Calculated properties

| crystal | system | theory | remark | reaction energy with the separated reactants as the zero of energy, to the product [eV] |
|---|---|---|---|---|
| otherwise H-covered Si(110) | reaction SbH3(g) → SbH2* + H* (dissociative adsorption) at two top atoms that surface each other across a trough (bare Si and bare Si), 1.25 nm² cell | ωB97M-V//r2SCAN+rVV10 | not checked against measurements | -3.09 |